Calculated properties

Task: estimate the BEEF-vdW result for NaAgTiF6 (space group P312).
Answer: lowest optical phonon at the zone centre (negative if imaginary) -35.21 cm⁻¹

Q: What does DFT (LDA) give for MgPbS2 (space group P63mc)?
A: The lowest optical phonon at the zone centre (negative if imaginary) is 20.98 cm⁻¹.